Calculated properties

| Compound | Symmetry | Case | Theory | Remark | Result |
|---|---|---|---|---|---|
| metathesis reaction NiCl₂ + Al(CH₃)₃ → Ni(CH₃)Cl + Al(CH₃)₂Cl in the gas phase | - | - | CCSD(T)//ωB97X-D3(BJ) | not checked against measurements | enthalpy of reaction at 298 K -15.8 kJ/mol |
| cubic Si | Fd3̄m | As_Si at the extrinsic Frank partial, Burgers vector 1/3⟨111⟩, line along ⟨110⟩, fault plane (111), core structure: 5/7 ring, with every atom fourfold, one defect per 15.4 Å of line | HSE06 on r2SCAN geometries | the same calculation in r2SCAN missed its lab check | binding energy to the dislocation in charge state +1 (positive = attractive) 0.33 eV |
| gaseous MoO2(acac)2 | - | 10 Pa in 100 Pa of N2, acac: acetylacetonate | unimolecular rate theory on PBE0-D3(BJ) | the same calculation in ωB97M-V missed its lab check on main-group rates | common logarithm of the total one-step unimolecular decomposition rate constant, in s⁻¹, at 100 °C -11.1; common logarithm of the total one-step unimolecular decomposition rate constant, in s⁻¹, at 200 °C -6.2; common logarithm of the total one-step unimolecular decomposition rate constant, in s⁻¹, at 300 °C -2.9; common logarithm of the total one-step unimolecular decomposition rate constant, in s⁻¹, at 400 °C -0.6; decomposition temperature at a total one-step unimolecular rate of 0.01 s⁻¹ 335 °C |
| AlAs | - | point defect O_As | DD-RSH-CAM | a charge may not be stable; this method missed its lab check | donor level (+1/0) above E_v 1.43 eV; donor level (+1/0) below E_c 0.81 eV; acceptor level (0/-1) above E_v 1.47 eV; acceptor level (0/-1) below E_c 0.76 eV |
| aluminum (100) surface, bare before adsorption, with 0.8 × 10¹⁴ O atoms/cm² adsorbed | - | reaction 1/2 O2(g) → O(surface), in-plane supercell area: 1.27 nm2 | rev-vdW-DF2//r2SCAN+rVV10 | r2SCAN+rVV10 missed its lab check; a rebuilt layer, which a real surface needn't reach | mean ΔE_rxn from zero up to this coverage -4.20 eV |
| gas-phase oxidative addition Rh(MeCp) + H2 → RhH2(MeCp) | - | - | ωB97X-D3(BJ) | - | net charge on the Rh atom in reactant 1 by Hirshfeld partitioning 0.23 e; hydrogen-hydrogen internuclear separation in the reacting bond of the second reactant 0.76 Å; H-H Mayer bond order (reacting bond, second reactant) 1.00 |
| interstitial H in amorphous In-Ga-Zn oxide (In:Ga:Zn = 1:4:1) | - | 174-atom sample no. 3, Fermi level at the conduction band minimum, against ½H2 | DD-PBE0 | a learned potential made the glass; not checked against measurements | site-minimum formation energy, charge +1 0.12 eV; E_form at the most stable site (q = -1, hydride only for q = -1) -0.35 eV |
| silanol-terminated SiO₂ (α-cristobalite, (101) face) with 4.9 single ≡Si–OH sites per nm² | - | N atom (in C12H34HfN4; bonded to 2 C and Hf; one of 2 alike) of reacted Hf(NEtMe)4 (turned into C12H34HfN4 (with H2 from the slab, on O)), at a coverage of 0.61/nm² | r2SCAN+rVV10 | other products may be lower | smallest bonded N–C distance 1.45 Å; maximum N–C bond length 1.46 Å; bonded N–Hf distance 2.01 Å; z coordinate relative to the highest non-hydrogen atom of the slab without adsorbate 2.5 Å |
| underdense amorphous InGaZnO₄ of density 5.24 g/cm³ | - | Ga atom (bonded to 4 O; 3.82 Å from the defect) at interstitial H (charge +1; as a hydroxyl; nearest metals Ga at 2.4 Å, In at 2.6 Å, Zn at 3.2 Å, Zn at 3.4 Å and Ga at 3.8 Å) | r²SCAN | such values missed their lab check; a learned potential made the glass; the structure isn't a minimum in HSE06 | ⁷¹Ga C_Q 14.0 MHz; EFG asymmetry parameter η 0.60 |
| the fcc Al(111) / 7 atomic planes of Ti-terminated rock-salt TiN(111) / fcc Al(111) junction | - | listed from the bottom up, strained by up to 3.7%, close-packed rows parallel, the two leads twinned | r²SCAN | an idealized interface | interlayer spacing between the TiN and the upper Al 2.25 Å; minimum N–Al separation across the TiN/upper Al interface 3.81 Å; minimum Ti–Al separation across the TiN/upper Al interface 2.80 Å |
| romarchite (SnO) | - | point defect H_O, at the chemical-potential limit giving the lowest formation energy, Δμ(H) = -0.71 eV, Δμ(O) = -2.93 eV (elemental references) | r2SCAN+rVV10 with HSE06 band edges + a hydrogenic model with r2SCAN's band mass | an unsure finite-size correction; not checked against measurements | charge-state 0 formation energy (E_F at the VB maximum) 1.86 eV |
| GeH₄ adsorbed on a β-Si₃N₄(0001) surface terminated with 6.0 NH₂ nm⁻² and 6.0 NH nm⁻² | - | coverage 0.67 × 10¹⁴ cm⁻², molecular state | ωB97M-V//r2SCAN+rVV10 | not checked against measurements | energy of adsorption, negative when adsorption is favorable -0.26 eV |
| hydroxylated m-ZrO₂(1̄11) surface (4.5 bridging OH/nm²) | - | reaction Ru(chd)(CO)3 → Ru(chd)(CO)2* + CO (Ru(chd)(CO)3 = tricarbonyl(1,3-cyclohexadiene)ruthenium), 1.33 nm² periodic slab model | ωB97M-V//r2SCAN+rVV10 | not checked against measurements | E(adsorbed products) − E(separated reactants) -0.24 eV; ΔE_r for non-interacting reactants going to non-interacting products 0.02 eV; by-product desorption energy 0.26 eV |
| amorphous mixed oxide of indium, gallium and zinc in the atomic proportions 3:1:2 | - | Zn atom (bonded to 4 O; 3.01 Å from the defect) at interstitial H (charge -1; as H on metal; nearest metals Zn at 1.7 Å, In at 1.9 Å, In at 2.8 Å, Zn at 3.0 Å and Zn at 3.2 Å) | r²SCAN | not checked against measurements; a learned potential made the glass; usually not the lowest form at this charge; includes a lasting rearrangement of the glass; without the cell's charged background, about 0.2 eV higher per unit of positive charge; with the core hole its sign may differ | Zn 1s binding energy shift in the initial-state approximation, relative to the Zn mean in the pristine film 0.31 eV; ΔE_B(Zn 1s, initial state) with respect to the same site in the defect-free cell 0.16 eV |
| otherwise H-covered 4H-SiC(0001̄) | - | reaction N2(g) → N2* (addition to dangling bonds; one N atom bonds to each site) at two neighbouring top atoms (bare C and bare C), 0.98 nm² simulation cell | r2SCAN+rVV10 | not checked against measurements | adsorption energy before reaction (negative if bound) -0.12 eV; overall reaction energy, from the separated reactants to the product 0.11 eV |
| rutile SnO₂ | P4₂/mnm | point defect Ca_Sn, net charge -2 e | HSE | - | Ca–O distance to the 2 nearest O neighbors 2.20 Å; k_stretch(Ca–O) for the 2 nearest O atoms 5.7 eV/Å²; d(Ca–O) for the 3rd–6th nearest O atoms 2.24 Å; k_stretch(Ca–O) for the 3rd–6th nearest O 4.5 eV/Å² |
| Ge | - | P_Ge–Fᵢ complex, at the measured lattice, charge 0, C3v symmetry, atom: the defect's F, with 4 Ge as neighbours | r²SCAN | the cell may be too small | highest single-atom vibrational wavenumber with all other atoms frozen 276 cm^-1; Einstein-oscillator wavenumber ν̃_E for one atom vibrating along its second-stiffest axis in an otherwise rigid lattice 219 cm^-1; ν̃_E (softest axis, all other atoms fixed) 217 cm^-1 |
| cubic RuAl | Pm3̄m | point defect Si_Ru | r²SCAN | - | point-defect relaxation volume from a 216-site supercell calculation 1.0 Å³; separation between the defect atom and its nearest Al neighbour 2.71 Å; QTAIM charge of the Si defect atom -0.89 e |
| amorphous mixed oxide of indium, gallium and zinc in the atomic proportions 1:2:1 | - | O atom (bonded to 2 In, 1 Ga and 1 Zn; 3.28 Å from the defect) at an O vacancy (charge 0; the missing O was bonded to 1 In and 2 Ga; nearest metals Ga at 1.4 Å, In at 1.7 Å, Ga at 2.9 Å, Zn at 3.3 Å and Ga at 3.4 Å) | r²SCAN | such values missed their lab check; a learned potential made the glass | ¹⁷O quadrupole coupling C_Q (eQV_zz/h) -2.17 MHz; EFG asymmetry parameter η 0.81 |
| anatase TiO2 | - | (112) film at -0.5% biaxial strain, space group C2/c, the ideal anatase cell's axes a ≤ b | r2SCAN+rVV10 | not checked against measurements | a-axis length 3.772 Å; cell parameter along the b axis 3.772 Å; unit-cell dimension c 9.503 Å; volume per formula unit 33.80 Å³; max. cell-angle deviation from 90° 0.5 degrees |
| reaction Rh(EtCp)(cod)* → Rh(cod)* + (EtCp)* on Rh(111) | - | cod: 1,5-cyclooctadiene | r2SCAN+rVV10//rev-vdW-DF2 | the same calculation in rev-vdW-DF2 missed its lab check; the path may rise further; only an estimate, as no saddle converged; the slab's lower magnetic state isn't used | reaction barrier measured from the adsorbed reactant 0.65 eV; transition-state level on the energy profile, with the gas-phase reactant as zero -1.31 eV |
| reaction MoF6(g) + SiH2I2(g) → Mo(s) + SiF4(g) + 2 HF(g) + 2 I(g) | - | - | r2SCAN+rVV10//rev-vdW-DF2 | this method missed its lab check, putting depositions too far uphill | reaction energy without zero-point or thermal corrections -0.40 eV; Gibbs reaction energy at 200 °C, all gases at 1 bar each -1.92 eV; Gibbs reaction energy at 300 °C, all gases at 1 bar each -2.26 eV; Gibbs reaction energy at 400 °C, all gases at 1 bar each -2.60 eV |
| (111) face of TiN with a full O adlayer, one-third H-capped, occupying the positions of the missing next N layer | - | F atom (bonded to Ti of the surface; one of 2 alike) of reacted SF6 (split into F4S (with no bond to the surface) and 2 × F (on Ti)), at a coverage of 1.08/nm² | r2SCAN+rVV10 | an idealized termination; other products may be lower | d(F–Ti_surf) 1.81 Å; z coordinate relative to the highest non-hydrogen atom of the slab without adsorbate 2.4 Å |
| the reaction MoO(NH3)Cl4* → MoOCl4* + NH3* on Mo/N-terminated β-Mo2N(001) | - | - | optB88-vdW//rev-vdW-DF2 | the same calculation in rev-vdW-DF2 missed its lab check; only an estimate, as no saddle converged; further bonds break past the saddle | reaction barrier measured from the adsorbed reactant 0.46 eV |
| [Ga(C₆H₄NO₂)(H₂O)₄]²⁺(aq) | - | octahedral, singlet, ligand bound by 1 carboxyl O and 1 ring N; ligand, in any protonation state: picolinate | ωB97M-V/SMD//B3LYP-D4 with no outer waters | - | Ga–ligand Wiberg bond order (carboxyl O donor) 0.47; Ga-N(ring) bond order (Wiberg) 0.44; lowest Ga–OH2 Wiberg bond index 0.37; greatest Ga–O_w Wiberg index among the water ligands 0.40 |
| polar Pca2₁ Hf₀.₅Zr₀.₅O₂ containing La on 12.5% of cation sites together with compensating O-site vacancies on 3.12% of O sites | - | σ = 0, single SQS configuration, Hf₁₄Zr₁₄La₄O₆₂ | r2SCAN+rVV10 | - | mean Born effective charge on La atoms 4.26 e; mean Born effective charge on Hf atoms 5.25 e; mean Born effective charge on Zr atoms 5.24 e; mean Born effective charge on O atoms -2.64 e |
| non-crystalline silicon oxycarbide containing 9 atom % C but no H (simulation cell Si₄₂C₁₀O₆₄) | - | one Cl2 molecule | PBE0-D3(BJ) on r2SCAN+rVV10 geometries | not checked against measurements; the glass is a bond-switching model; for the intact gas, which may also react with the glass | dissolution energy at the most favourable site (referenced to the free gas, negative for binding, 5-cell median) -0.61 eV |
| an adlayer of SiH on Ru(10-15) | - | 1.35 nm² cell | RPBE//rev-vdW-DF2 | at best metastable in rev-vdW-DF2 | E_form per adsorbate (mean, 3.0 nm⁻², reference states SiH₄(g), H₂(g)) -1.94 eV; E_form per adsorbate (mean, 14.8 nm⁻², reference states SiH₄(g), H₂(g)) -1.06 eV |
| the reaction TiCp2* + H* → Ti(Cp)* + CpH* on Al-terminated Al3Ti(110) | - | - | RPBE//rev-vdW-DF2 | this method puts whole depositions too far uphill; a bond is so stretched that an adsorbate may be little more than its pieces | reaction energy at infinite separation of the adsorbed species -0.72 eV |
| Si₂Cl₆ adsorbate on dimerized Si₀.₅Ge₀.₅(100), 2×1 reconstruction, every dimer atom carrying exactly one H | - | coverage 0.82 × 10¹⁴ cm⁻², molecular state | r2SCAN+rVV10 | one random arrangement of the alloy | surface deformation energy 0.01 eV; deformation energy of the adsorbate 0.09 eV; interaction energy between the distorted adsorbate and distorted surface -0.58 eV; nonlocal dispersion component of E_ads -0.45 eV |
| amorphous C₉₆H₅₄ (a-C:H, [H] = 36 at.%) | - | one Kr atom, most stable location in one simulation box, center-to-nearest-atom distance in undisturbed glass: 2.34 Å, shortest contact: Kr···H 2.44 Å | PBE0-D3(BJ) on r2SCAN+rVV10 geometries | not checked against measurements; the glass is a bond-switching model | energy of solution from the gas phase (negative if energetically favourable) 0.55 eV |
| cubic NiAl | Pm3̄m | unsupported Ø 1.46 nm nanowire with [110] axial orientation, made, 58-atom Al₂₉Ni₂₉ repeat unit, axial transport at 300 K | PBEsol on rescaled r2SCAN geometries | not checked against measurements; a slightly lower magnetic state may exist | ballistic conductance 13.3 G₀; ballistic conductance per unit cross-sectional area 0.615 ×10¹⁵ S/m²; (G_bal/A)/(G_bal/A)_bulk 0.596; fraction of bulk conductivity at the same constant scattering time 0.340 |